Computed values

According to PBE, the (1 0 1) tetragonal ZnIn$_2$ surface in No. 140 (4.3 Å thick layer) has a surface energy σ of 0.48 J m-2.